Relaxed structures from a DFT study of CF2 adsorbed on GaN(10-10), with one OH on each top Ga and one H on each top N

They can include metastable forms and reference structures, such as a clean host or a free molecule. Learned potentials proposed many of the starting structures, and made any amorphous part.

A slab (CF2Ga48H24N48O12), relaxed in r2SCAN+rVV10 with the first 66 atoms held:
135
Lattice="10.8451 0 0 -4.9375 9.0948 0 0 0 31" pbc="T T F"
H 3.904 1.335 5
H 6.695 2.85 5.001
H -1.358 4.366 5.001
H 1.434 5.881 5.001
H 4.227 7.397 5
H -3.826 8.913 5
O 1.875 0.175 5.474
O 4.667 1.692 5.474
O 7.458 3.207 5.474
O -0.595 4.723 5.474
O 2.197 6.238 5.474
O 4.99 7.754 5.474
H 8.355 1.286 6.27
H 0.302 2.801 6.27
H 3.094 4.317 6.27
H 5.886 5.833 6.27
H -2.167 7.349 6.27
H 0.626 8.865 6.27
Ga 1.416 0.73 7.147
Ga 4.208 2.245 7.147
Ga 7 3.761 7.147
Ga -1.053 5.277 7.147
Ga 1.739 6.793 7.147
Ga 4.531 8.308 7.147
N 8.535 0.926 7.213
N 0.482 2.442 7.213
N 3.275 3.957 7.213
N 6.067 5.473 7.213
N -1.986 6.989 7.213
N 0.806 8.505 7.213
Ga 6.812 0.773 8.089
N 3.098 0.956 8.089
Ga -1.241 2.288 8.089
N 5.89 2.471 8.09
Ga 1.551 3.804 8.089
N -2.163 3.987 8.09
Ga 4.343 5.32 8.089
N 0.629 5.503 8.089
Ga -3.71 6.836 8.089
N 3.421 7.019 8.089
Ga -0.918 8.352 8.089
N -4.632 8.535 8.089
Ga 0.002 0.001 9.917
N 7.124 0.199 9.915
Ga 2.794 1.516 9.917
N -0.929 1.715 9.915
Ga 5.586 3.032 9.918
N 1.863 3.231 9.915
Ga -2.467 4.548 9.918
N 4.656 4.747 9.915
Ga 0.325 6.064 9.917
N -3.397 6.262 9.915
Ga 3.117 7.58 9.917
N -0.605 7.778 9.915
Ga 5.424 0.001 10.837
N 1.702 0.199 10.839
Ga 8.216 1.518 10.838
N 4.494 1.715 10.839
Ga 0.163 3.033 10.837
N 7.285 3.231 10.84
Ga 2.955 4.549 10.837
N -0.767 4.746 10.839
Ga 5.747 6.064 10.838
N 2.025 6.262 10.839
Ga -2.306 7.58 10.837
N 4.817 7.778 10.839
Ga 1.399 0.761 12.67
N 8.518 0.955 12.669
Ga 4.19 2.274 12.673
N 0.467 2.471 12.662
Ga 6.98 3.789 12.674
N 3.264 3.989 12.67
Ga -1.07 5.306 12.67
N 6.049 5.502 12.672
Ga 1.721 6.822 12.671
N -1.998 7.019 12.665
Ga 4.511 8.337 12.672
N 0.792 8.536 12.668
Ga 6.817 0.761 13.591
N 3.099 0.954 13.592
Ga -1.232 2.276 13.584
N 5.888 2.476 13.601
Ga 1.557 3.792 13.581
N -2.163 3.989 13.592
Ga 4.35 5.302 13.6
N 0.628 5.506 13.591
Ga -3.698 6.824 13.573
N 3.422 7.015 13.596
Ga -0.907 8.338 13.587
N -4.63 8.534 13.589
Ga -0.003 0.028 15.41
N 7.117 0.195 15.415
Ga 2.788 1.541 15.418
N -0.926 1.716 15.408
Ga 5.584 3.038 15.436
N 1.863 3.23 15.391
Ga -2.466 4.553 15.42
Ga 0.324 6.074 15.421
N -3.389 6.26 15.405
Ga 3.094 7.593 15.419
N -0.603 7.772 15.416
N 4.665 4.745 15.453
N 1.721 0.17 16.29
Ga 8.237 1.476 16.35
N 4.51 1.683 16.299
N 7.314 3.196 16.292
N -0.745 4.711 16.291
Ga 5.757 6.076 16.288
N 2.044 6.227 16.297
Ga -2.286 7.563 16.334
N 4.827 7.76 16.279
Ga 0.191 2.996 16.356
Ga 2.952 4.497 16.396
Ga 0.498 9.067 16.369
H 1.512 0.528 17.23
H 4.288 2.04 17.237
H -0.936 5.039 17.243
H 1.837 6.575 17.24
H 4.634 8.101 17.228
H 7.15 3.454 17.272
O 8.447 0.75 18
O 0.448 2.309 18.013
O 3.104 3.737 18.018
O -2.154 6.823 18.012
O 0.662 8.331 18.023
O 6.269 5.821 18.1
H 1.209 2.743 18.432
H 7.197 6.118 18.37
H 9.086 1.228 18.543
H 3.929 4.126 18.458
H -1.504 7.255 18.581
H 1.329 8.783 18.556
F 6.588 3.799 19.043
C 5.58 4.802 18.96
F 5.65 5.375 20.188

A slab (CF2Ga48H24N48O12), relaxed in r2SCAN+rVV10 with the first 66 atoms held:
135
Lattice="10.8451 0 0 -4.9375 9.0948 0 0 0 31" pbc="T T F"
H 3.904 1.335 5
H 6.695 2.85 5.001
H -1.358 4.366 5.001
H 1.434 5.881 5.001
H 4.227 7.397 5
H -3.826 8.913 5
O 1.875 0.175 5.474
O 4.667 1.692 5.474
O 7.458 3.207 5.474
O -0.595 4.723 5.474
O 2.197 6.238 5.474
O 4.99 7.754 5.474
H 8.355 1.286 6.27
H 0.302 2.801 6.27
H 3.094 4.317 6.27
H 5.886 5.833 6.27
H -2.167 7.349 6.27
H 0.626 8.865 6.27
Ga 1.416 0.73 7.147
Ga 4.208 2.245 7.147
Ga 7 3.761 7.147
Ga -1.053 5.277 7.147
Ga 1.739 6.793 7.147
Ga 4.531 8.308 7.147
N 8.535 0.926 7.213
N 0.482 2.442 7.213
N 3.275 3.957 7.213
N 6.067 5.473 7.213
N -1.986 6.989 7.213
N 0.806 8.505 7.213
Ga 6.812 0.773 8.089
N 3.098 0.956 8.089
Ga -1.241 2.288 8.089
N 5.89 2.471 8.09
Ga 1.551 3.804 8.089
N -2.163 3.987 8.09
Ga 4.343 5.32 8.089
N 0.629 5.503 8.089
Ga -3.71 6.836 8.089
N 3.421 7.019 8.089
Ga -0.918 8.352 8.089
N -4.632 8.535 8.089
Ga 0.002 0.001 9.917
N 7.124 0.199 9.915
Ga 2.794 1.516 9.917
N -0.929 1.715 9.915
Ga 5.586 3.032 9.918
N 1.863 3.231 9.915
Ga -2.467 4.548 9.918
N 4.656 4.747 9.915
Ga 0.325 6.064 9.917
N -3.397 6.262 9.915
Ga 3.117 7.58 9.917
N -0.605 7.778 9.915
Ga 5.424 0.001 10.837
N 1.702 0.199 10.839
Ga 8.216 1.518 10.838
N 4.494 1.715 10.839
Ga 0.163 3.033 10.837
N 7.285 3.231 10.84
Ga 2.955 4.549 10.837
N -0.767 4.746 10.839
Ga 5.747 6.064 10.838
N 2.025 6.262 10.839
Ga -2.306 7.58 10.837
N 4.817 7.778 10.839
Ga 1.4 0.759 12.67
N 8.516 0.955 12.67
Ga 4.189 2.273 12.672
N 0.47 2.472 12.663
Ga 6.982 3.791 12.67
N 3.257 3.986 12.666
Ga -1.071 5.31 12.671
N 6.05 5.502 12.662
Ga 1.719 6.823 12.672
N -1.997 7.023 12.671
Ga 4.512 8.34 12.67
N 0.787 8.534 12.675
Ga 6.816 0.755 13.594
N 3.098 0.952 13.594
Ga -1.23 2.277 13.575
N 5.893 2.47 13.588
Ga 1.557 3.792 13.587
N -2.161 3.987 13.589
Ga 4.349 5.308 13.58
N 0.627 5.508 13.6
Ga -3.703 6.822 13.578
N 3.419 7.022 13.593
Ga -0.908 8.336 13.61
N -4.632 8.536 13.588
Ga 0.001 0.014 15.414
N 7.125 0.194 15.433
Ga 2.786 1.53 15.417
N -0.918 1.714 15.397
Ga 5.578 3.054 15.408
N 1.859 3.225 15.412
Ga -2.473 4.57 15.412
N 4.654 4.746 15.4
Ga 0.32 6.081 15.429
N 7.444 6.259 15.393
Ga 3.117 7.591 15.419
N -0.601 7.782 15.458
N 1.722 0.168 16.296
Ga 8.243 1.505 16.318
N 4.507 1.705 16.275
N 7.305 3.203 16.283
Ga 2.977 4.508 16.344
N -0.75 4.718 16.294
Ga 5.764 6.025 16.348
N 2.052 6.229 16.29
N 4.842 7.746 16.287
Ga 0.177 3.006 16.35
Ga -2.311 7.539 16.368
Ga 0.506 9.089 16.408
H 1.519 0.516 17.239
H 4.298 2.051 17.218
H 7.098 3.548 17.227
H -0.962 5.057 17.239
H 4.657 8.081 17.237
H 1.871 6.499 17.26
O 8.557 0.858 18.01
O 0.328 2.285 18.018
O 3.155 3.816 18.014
O 5.952 5.314 18.008
O -2.282 6.717 17.995
H 9.308 1.309 18.428
H 6.707 5.735 18.446
C 0.593 8.739 18.402
H 1.016 2.718 18.54
H 3.864 4.244 18.511
H -1.771 7.193 18.658
F 0.695 7.33 18.653
H 7.224 0.504 18.804
F -0.717 9.005 18.84
O 6.335 0.296 19.223
